First-principles data

| Formula | Space group | System | experiment | Functional | Remark | Result |
|---|---|---|---|---|---|---|
| CsCl-type cesium iodide | - | - | band gap 6.2 eV | HSE06 | - | computed direct band gap 5.05 eV |
| GaSiS | #166 | - | - | r²SCAN+rVV10 | - | mass density 3.37 g/cm3; signed distance to the hull of all other phases (positive above) 27 meV atom⁻¹; energy of cohesion 4.13 eV per atom |
| KGaAl | P4/nmm | - | - | PBEsol, harmonic | - | PBEsol frequency of the lowest zone-center optical mode (imaginary given as negative) 74 cm-1; GGA-PBEsol frequency of the top Gamma-point phonon excluding the LO shift 231 cm-1; minimum phonon wavenumber over wave vectors that double the unit cell (DFT-PBEsol, negative when imaginary) 26 cm-1; PBEsol minimum phonon frequency ω_min (negative if imaginary, otherwise set to 0) 0 cm-1; highest phonon frequency calculated with PBEsol 244 cm-1; average phonon frequency (PBEsol) 138 cm-1 |
| InGa₂Se₃ | #1 | - | - | r²SCAN+rVV10 | - | mass density 5.21 g/cm3; signed distance to the hull of all other phases (positive above) 9 meV atom⁻¹; energy of cohesion 3.46 eV per atom |
| CsInH₄ | #121 | - | - | G0W0 with spin-orbit coupling | - | computed bandgap energy 7.4 eV |
| MgGaCl₃ | #161 | - | - | r2SCAN | - | ε∞ 3.66 |
| Sm₃CuGeS₇ | #173 | - | - | r2SCAN | - | ε∞ 7.09; lowest Γ-point optical vibrational wavenumber 50 cm-1; highest optical phonon frequency for q → 0 including the nonanalytic term 440 cm-1; average frequency of the IR-active modes 118 cm-1 |
| PdBr₂ (palladium(II) bromide) | #14 | gap: HSE06, wavelength: 589, thickness: 500 | - | r²SCAN with independent particles and HSE06's gap, where absorption reaches 1 per μm | by direct transitions alone, 0.05 eV above the indirect gap | photon energy at which the absorption coefficient reaches 1 μm⁻¹ 2.09 eV |